Calculated properties

When the reaction Si-O + HBr → Si-Br + H-O of one molecule with one Si-O bond in a-Hf2Si2O5N2 (3 typical bonds, averaged) is calculated with r2SCAN+rVV10 (remark: this method missed its lab check on reaction energies; a learned potential made the glass; the search is unsure in glasses with a metal; many such bonds gave no path; at some sites the attacked bond doesn't fully break), the Δ_rE relative to the infinitely separated molecule and glass, negative if exoergic is 0.94 eV.

We ran GGA-PBEsol on a Cr adatom on Ta(110) (remark: the same calculation in r2SCAN+rVV10 missed its lab check on metal adatoms) and found that its atomic adsorption energy with respect to the isolated atom (negative means binding) is -3.570 eV.

We ran r2SCAN on HSE06 geometries on the Si_Hf–W_Hf center in monoclinic hafnia (charge -2, spin 1, about C1 symmetry, nucleus: O with 1 Si at 1.67 Å, 1 Hf at 2.15 Å and 1 W at 2.15 Å, 2.15 Å from the atom with the most spin) (remark: may be spin-contaminated) and found that its ¹⁷O quadrupole coupling constant is -3.48 MHz and its atomic spin population (Voronoi partitioning) is 0.025 electrons.

When the etch step (*O)3Si(CH3) + HF(g) + NH3(g) → (*O)2SiF(CH3) + *OH + NH3(g) (HF breaking the Si-O back bond, with NH3 as the proton's relay) on α-cristobalite SiO2(101) with 4.9 Si-CH3 per nm² (1.63 nm² cell) is calculated with transition-state theory on HSE06-D3(BJ)//r2SCAN+rVV10 with a CCSD(T) cluster correction (remark: r2SCAN+rVV10 missed its lab check on barriers; the saddle may be that of another motion), the log10 of the rate constant in s⁻¹ for reaction from the adsorbed state at 25 °C is -11.2, the log10 of the rate constant in s⁻¹ for reaction from the adsorbed state at 250 °C is -1.7 and the log10 of the rate constant in s⁻¹ for reaction from the adsorbed state at 600 °C is 3.2.

We ran ωB97M-V//ωB97X-D3(BJ) on the gas-phase dissociative ionization e⁻ + PtMe2(PMe3) → PtMe2 + PMe3⁺ + 2 e⁻ (remark: not checked against measurements) and found that its thermodynamic threshold (T = 0 K) is 9.54 eV.

When nitrogen diffusing interstitially in zircon-type ZrSiO4 (path: the lowest for long-range travel, charge -3) is calculated with r²SCAN (remark: a rival form or path lies close; not checked against measurements), the migration volume (positive if pressure raises the barrier) is -4.9 Å3, the slope of migration energy vs. tensile biaxial strain in the (001) plane is 129 meV/%, the (∂E_m/∂ε)_min over orientations, uniaxial stress along [100], tension positive is 57 meV/% and the highest change in migration barrier per unit tensile strain over all orientations, uniaxial stress along [100] is 66 meV/%.

We ran PBE0-D3(BJ) on the gas-phase reaction ZrF4 + NH3 → ZrF3(NH2) + HF (remark: not checked against measurements) and found that its molar reaction entropy Δ_rS_m at 298 K and 1 bar is 27 J/(mol K).

We ran GGA-PBEsol on monoclinic (P21/c) HfO2 with Lu on 6.25% of the cation sites and compensating vacancies on 1.56% of the O sites (clamped to the polar phase's (111) plane at 0% biaxial strain, in its own lowest orientation, one quasi-random Hf30Lu2O63 cell) (remark: not checked against measurements; the monoclinic phase is strongly distorted) and found that its short lattice constant of the pseudocubic cell is 5.065 Å, its b_pc (a_pc ≤ b_pc ≤ c_pc) is 5.168 Å and its largest of the three pseudocubic cell lengths is 5.384 Å.

When B trapped at a vacancy of O in IrO2 [P42/mnm] (B next to 3 O, host Ir displaced off the lattice sites, including the vacancy's formation, B taken from α-rhombohedral B, removed O referred to the pure element) is calculated with PBEsol on rescaled r2SCAN geometries (remark: not checked against measurements), the heat of solution without zero-point correction is 2.57 eV.

We ran DD-PBE0 on HSE06 geometries on Se_O in beta-gallium(III) oxide [C2/m, monoclinic] (charge +1, spin 1/2, on the O site with 3 Ga at a mean 1.91 Å, about C1 symmetry, nucleus: Ga with 3 O at 1.81 to 1.83 Å and 1 Se at 2.32 Å, 2.32 Å from the atom with the most spin) (remark: this charge is never the stable one; the isotropic part lacks core polarization) and found that its Fermi contact term for ⁶⁹Ga is -40.9 MHz and its dipolar hyperfine coupling T(⁶⁹Ga) (A∥ = A_iso + 2T) is -1.39 MHz.

When the aqueous cleavage of the Ge-Si bond of GeH(SiH3)(OH)-SiH3 (a cluster model of SiGe) by acid hydrolysis with H3O⁺ (3 further explicit waters, etchant at 1 mol/L, direct path with no adduct) is calculated with ωB97M-V/C-PCM//B3LYP-D4 (remark: this method missed its lab check; the change with temperature is unreliable; a structure keeps a stray imaginary mode; probably too high, as the hydronium must stay beside the bond; ωB97M-V's barriers for Ge and SiGe are far above those from measured etch rates), the common logarithm of the transition-state theory (TST) rate per bond per second in 1 molar etchant at 80 °C is -17.7 and the common logarithm of the transition-state theory (TST) rate per bond per second in 1 molar etchant at 160 °C is -13.7.

When the As_N–P_N center in gallium nitride (charge +1, spin 1/2, about C1 symmetry, nucleus: Ga with 3 N at 1.92 to 1.93 Å and 1 P at 2.28 Å, 5.04 Å from the atom with the most spin) is calculated with PBEsol on HSE06 geometries, the ⁶⁹Ga quadrupole coupling constant is 21.1 MHz and the atomic spin population (Voronoi partitioning) is 0.052 electrons.